Calculated properties

When amorphous Ga-Sn oxide (Ga:Sn = 1:1) is calculated with r²SCAN (remark: a learned potential made the glass; not checked against measurements), the mean Ga–O bond length is 1.919 Å, the ⟨CN⟩ of Ga is 4.67, the ⟨CN⟩ of Sn is 5.81 and the ⟨CN⟩ of O is 2.99.